First-principles data

compound; symmetry; case; theory; remark; result
rock salt AlN with Zn on 16.7% of the cation sites and V on 8.33% of the cation sites; -; stress-free, one quasi-random Al36Zn8V4N48 cell; DFT (LDA); the same calculation in r2SCAN+rVV10 missed its lab check; energy relative to the wurtzite phase 260.3 meV per formula unit
amorphous In-Ga-Zn oxide (In:Ga:Zn = 5:1:6); -; "O atom (neighbours Ga at 1.81 Å (which has 3 O), Zn at 2.01 Å (5 O), Zn at 2.03 Å (4 O), Zn at 2.42 Å (5 O); 2.6 Å from the defect) at an O vacancy (charge +1; the missing O was bonded to 2 In and 1 Ga; nearest metals Ga at 1.6 Å, In at 2.0 Å, Zn at 3.2 Å, Zn at 3.3 Å and In at 3.3 Å)"; LAK on r2SCAN geometries; "a learned potential made the glass; this form is never the stable one in HSE06"; "local s spin magnetization inside the PAW sphere 0.003 electrons; spin-up minus spin-down p occupancy of the atom's PAW sphere 0.060 electrons"
GaP; -; As_Ga center, 1 × 10²⁰ neutral defects per cubic centimeter; PBEsol (partly with r2SCAN force constants) + T-matrix and Boltzmann transport; "the same calculation in r2SCAN missed its lab check; from a small supercell, whose images affect the defect strongly; the force constants are rough"; "average phonon-defect scattering rate at 0.5 THz 0.22 ns⁻¹; average phonon-defect scattering rate at 1 THz 5.1 ns⁻¹; average phonon-defect scattering rate at 1.5 THz 68 ns⁻¹; average phonon-defect scattering rate at 2 THz 240 ns⁻¹; average phonon-defect scattering rate at 3 THz 50 ns⁻¹"
a-SiO2 (4.1 OH/nm²); -; "etch step (*O)2SiF2 + H2S(g) → (*O)SiF2(SH) + *OH (H2S breaking the Si-O back bond; once the site has reacted with 1 HF), reacting Si: initial d(Si-F) = 1.57, 1.58 Å, d(Si-O) = 1.60, 1.61 Å, 1.61 Å bond broken, 1.45 nm² supercell"; HSE06-D3(BJ)//r2SCAN+rVV10 with a CCSD(T) cluster correction; "r2SCAN+rVV10 missed its lab check on barriers; one patch of a glass that a learned potential made; one site of one small amorphous model; the surface is metastable, as it has a lower form"; "ΔE‡ relative to the adsorbed reactants 2.02 eV; transition-state energy relative to the separated reactants 1.61 eV; backward activation energy E_a,b 1.20 eV"
180° domain wall on the (10-10) plane in wurtzite Ga0.917B0.083N; -; zigzag IDB*, single disorder realization, 216 sites; PBEsol on r2SCAN+rVV10 geometries; not checked against measurements; "σ_DW 320 mJ/m²; average domain wall migration barrier per unit area for a one-step advance of a flat wall 526 mJ/m²"
bare W(110) slab; -; "O atom (in CO; bonded to C) of reacted tricarbonyl(2,3-dimethylbutadiene)ruthenium (split into C8H10O2Ru (on W) and CO (on W)), surface concentration Γ = 0.88 nm⁻²"; r2SCAN+rVV10; other products may be lower; "d(O–C) 1.18 Å; vertical position with respect to the top non-H surface atom prior to adsorption 2.8 Å"
structural model 2 of SiO2 on (001)-oriented Si; -; "Si atom (bonded to 1 H at 1.46 Å and 3 O at 1.61 to 1.62 Å; 2.6 Å into the amorphous SiO2 from the interface) in a stack"; PBEsol ΔSCF on HSE06 geometries; "atoms' shifts narrowly missed their lab check; one small model of the interface; the frozen core made Si's shifts 12% too large in test molecules; includes this model's interface dipole"; "Si 2p core-electron binding energy shift (ΔCEBE), with the average inside the silicon set to zero 2.82 eV; Si 2p binding energy shift without final-state screening, measured from the average line inside the silicon 0.82 eV; screening contribution to the Si 2p binding energy shift relative to the average in the interior of the Si layer 2.00 eV"
gaseous CoCl2(NMe3)⁺; -; quintet, in loosely held pieces, cation of: dichloro(trimethylamine)cobalt; ωB97X-D3(BJ); a ground state's spin is unsure; "Hirshfeld charge on Co 0.49 e; algebraically smallest Hirshfeld charge of an individual chlorine atom -0.21 e; maximum Hirshfeld atomic charge q_max(Cl) -0.19 e; Hirshfeld spin density on Co 2.69; minimum Cl atomic spin population (Hirshfeld) 0.15; highest Cl Hirshfeld spin population 0.17"
rutile MgF2; P42/mnm; Zr_Mg center, each chemical potential set to the energy per atom of the pure element; rev-vdW-DF2 with HSE06 band edges; "an unsure finite-size correction; not checked against measurements"; "energy of defect formation with the Fermi level at the gap centre 0.55 eV; lowest-formation-energy charge state at midgap 2 e"
O vacancy at the 180° domain wall on (010) in polar orthorhombic (Pca2₁) ZrO2; -; Pbca-like wall, tetragonal mode reversed, polar layers in registry, charge state +2, defect at (0.25, 0.75, 0.25) in the nonpolar parent cell, 3-fold coordinated O site, one defect per 54 Å² of wall, wall motion with O passing through the cation plane; LDA on r2SCAN+rVV10 geometries; not checked against measurements; energy barrier for moving the defect-free domain wall over the same wall area 0.690 eV
clean GaN(10-10); -; reaction Ge (adatom) + Ga (top layer) → Ge (top layer) + Ga (adatom) (an adatom's exchange into the top layer), 1.32 nm² cell; r2SCAN+rVV10; -; "zero-point vibrational energy correction to the barrier height -0.02 eV; ΔE_ZPE of the reaction 0.00 eV"
Hf2Si; I4/mcm; off-center Cl on Hf's site; r2SCAN + defect scattering theory; not checked against measurements; "direction-averaged residual resistivity per atomic percent in the dilute limit 73.2 μΩ cm per at.%; Δρ_0,a/c in the dilute limit 93.8 μΩ cm per at.%; specific residual resistivity along the c axis (dilute limit) 32.1 μΩ cm per at.%"
titanium substituting for tungsten next to one hydrogen adatom in free-standing monolayer 2H-WSe2; -; -; rev-vdW-DF2; "the same atoms are lower as another defect; not checked against measurements"; association energy (> 0 is attractive) for neutral pair from neutral constituents 1.46 eV
F occupying the oxygen site in a-InGaZnO4 cooled from the melt at 3 K/ps; -; O site coordinated by two Zn (2.02, 2.10 Å) and two In (2.07, 2.12 Å) in the pristine host; HISS; "a learned potential made the glass; not checked against measurements; one site in one model; the ion has left its site, so it's more like an interstitial near a neutral vacancy"; (+/-) thermodynamic transition level below the conduction band edge -0.44 eV
gaseous CoOBr⁺; -; quartet, rearranged, cation of: bromooxocobalt; ωB97X-D3(BJ); -; ZPE 0.090 eV
amorphous mixed oxide of indium, gallium and zinc in the atomic proportions 1:3:6; -; "Zn atom (bonded to 4 O; 2.97 Å from the defect) at an O vacancy holding two H (charge +2; as one H on metal and a hydroxyl; the missing O was bonded to 1 In, 1 Ga and 2 Zn; nearest metals Ga at 1.9 Å, Zn at 2.0 Å, Zn at 2.2 Å, In at 3.1 Å and Ga at 3.5 Å)"; DFT-r2SCAN; "such values missed their lab check; a learned potential made the glass; the sign means little, as η is near 1"; "⁶⁷Zn C_Q 27.5 MHz; η_Q 0.95"
the gas-phase dissociative ionization e⁻ + MgMeCl → MgCl + CH3⁺ + 2 e⁻; -; -; CCSD(T)//ωB97X-D3(BJ); not checked against measurements; thermochemical threshold E_th(0 K) 12.55 eV
ordered Ge0.25Si0.75; P-4m2; P_Ge center, ordered alloy, chemical potentials referenced to the elemental phases; r2SCAN with HSE06 band edges; not checked against measurements; "energy of defect formation with the Fermi level at the gap centre -0.09 eV; lowest-formation-energy charge state at midgap 1 e"
O2 adsorbed on bare In0.5Ga0.5As(110); -; coverage 0.69 per nm², intact; r2SCAN+rVV10; "the alloy is an ordered stand-in; a bond of the surface opens"; "total Bader charge summed over the adsorbate atoms, net of nuclear charge -1.34 e; vacuum-level change caused by the adsorbate 0.03 eV; adsorbate magnetic moment, Hirshfeld spin analysis, magnitude 0.00 μB"
V_O + Se near the interface of a-Al2O3 on a-InGaZnO4; -; 0.6 Å from interface 1 on the amorphous Al2O3 side; DFT-HSE06; "one site in one model; a lower structure may be missing; the passivant doesn't stay bonded at the defect; includes a wider rearrangement of the stack; its depth differs with its charge; not checked against measurements"; "dissociation energy for release of a free Se atom, E_F = E_VBM of a-InGaZnO4 3.30 eV; selenium binding energy (positive when bound, relative to the free atom) for a midgap Fermi level in amorphous InGaZnO4 0.68 eV"
AlN with the flat-layer hexagonal structure, held unbuckled; -; epitaxially strained to the (0001) plane of the wurtzite phase at -1% biaxial strain; r2SCAN+rVV10; not checked against measurements; "cell parameter a 3.073 Å; cell parameter c 4.443 Å"
gaseous Co(CO)(NO)(N2); -; name: carbonyl(dinitrogen)(nitrosyl)cobalt; r2SCAN-D4//ωB97X-D3(BJ); not a one-electron transition, so may not be a spectrum's first strong band; VIE 7.88 eV
the gas-phase abstraction Ru(EtCp)(dmpd) + H → Ru(CH3C(CH2)CHC(CH2)CH2)(EtCp) + H2; -; dmpd: 2,4-dimethylpentadienyl; ωB97M-V//ωB97X-D3(BJ); -; "Eckart tunnelling correction κ for the highest-energy TS at 100 °C 4.6; Eckart tunnelling correction κ for the highest-energy TS at 200 °C 2.5; Eckart tunnelling correction κ for the highest-energy TS at 300 °C 1.9; Eckart tunnelling correction κ for the highest-energy TS at 400 °C 1.6"
Hf0.5Zr0.5O2, tetragonal, S.G. P42/nmc, 6.25% of cation sites occupied by Ce; -; fully relaxed, single Hf15Zr15Ce2O64 SQS; r2SCAN+rVV10; "this method missed its lab check; functionals disagree widely"; "tr(ε^S)/3 (static, relative) 58.6; smallest principal component of the clamped static dielectric tensor 19.1; intermediate principal static dielectric constant at constant strain 74.9; largest principal static dielectric constant at fixed strain 81.8"
amorphous mixed oxide of indium, gallium and zinc in the atomic proportions 1:1:2; -; "O atom (bonded to 1 In and 3 Zn; 3.27 Å from the defect) at an O vacancy (charge 0; the missing O was bonded to 1 In, 1 Ga and 2 Zn; nearest metals Ga at 1.7 Å, Zn at 1.7 Å, In at 1.8 Å, Zn at 2.3 Å and In at 3.4 Å)"; LAK on r2SCAN geometries; "such values missed their lab check; a learned potential made the glass"; ¹⁷O NMR quadrupolar coupling parameter C_Q 3.41 MHz
tetragonal TiBaO3; P4mm; Hf_Ba center, each chemical potential set to the energy per atom of the pure element; rev-vdW-DF2 with HSE06 band edges; "the perfect host is probably unstable at 0 K; not checked against measurements"; "energy of defect formation with the Fermi level at the gap centre -1.08 eV; lowest-formation-energy charge state at midgap 2 e"
Be; P63/mmc; cleavage on the (10-10) plane, cut between atomic planes 1.31 Å apart; r2SCAN+rVV10 on r2SCAN geometries; not checked against measurements; "relaxed work of separation W_sep in the 1×1 surface cell (both surfaces combined) 4.29 J m⁻²; unrelaxed cleavage energy (total for both faces) 4.46 J m⁻²; rigid-block cohesive strength estimated at the separation of maximum traction in r2SCAN 35.1 GPa"
β-Si3N4(0001) surface with OH and NH densities of 6.0 and 6.0 nm⁻², respectively; -; reaction O-H* + MoO2(acac)2 → O-MoO2(acac)* + Hacac (MoO2(acac)2 = bis(acetylacetonato)dioxomolybdenum), slab cell with a surface area of 1.50 nm²; r2SCAN+rVV10; "this method missed its lab check on barriers; the slab has a lower form"; "transition-state energy relative to the adsorbed state 0.70 eV; transition-state energy relative to the separated reactants -0.69 eV"
the gas-phase dissociative ionization e⁻ + Co(SiH3)(CO)4 → Co(SiH3)(CO)3⁺ + CO + 2 e⁻; -; -; B2GP-PLYP-D3(BJ)//ωB97X-D3(BJ); "not checked against measurements; the double hybrid and the other functionals disagree; spin-contaminated"; thermochemical threshold E_th(0 K) 11.24 eV
Si-terminated TiSi2(111) surface (C54 structure) dosed in turn with TiCl4, SiHCl3 and H2 during thermal ALD of TiSi2; -; doses: 10 Pa for 2 s then 100 Pa for 10 s then 100 Pa for 10 s, with 5 s purges; a mean-field microkinetic model on RPBE//rev-vdW-DF2 (worse than guessing on published processes); "this model missed its lab check; saturation is unsure, as dense layers rebuild the surface; no growth of TiSi2; that may be false, as this functional puts deposition too far uphill; not yet steady"; "net per-cycle Si growth at 300 °C -0.0081 atoms/nm²; net per-cycle Ti growth at 300 °C 0.00 atoms/nm²; net per-cycle Si growth at 400 °C 0.00 atoms/nm²; net per-cycle Ti growth at 400 °C -0.0095 atoms/nm²"
*CH3C(C)CH3 → *CH3C(C)CH2 + *H over Mo(110); -; -; harmonic transition-state theory on RPBE//rev-vdW-DF2; -; "log10 k_f(200 °C) in s⁻¹ 7.6; log10 k_f(300 °C) in s⁻¹ 8.5; log10 k_f(400 °C) in s⁻¹ 9.1; lg(k_rev/s⁻¹) at 300 °C, site-normalised, unit coverages 4.1"
aqueous-phase Si–H bond breaking induced by OH⁻ in the Si(GeH3)(SiH3)2–H cluster representing SiGe; -; explicit solvation by 3 further H2O, 1 mol dm⁻³ etchant, by an associative mechanism; B3LYP-D4/C-PCM; this method missed its lab check; free energy difference at 25 °C between the two points that fix the ωB97M-V barrier (upper minus lower) 98.0 kJ mol⁻¹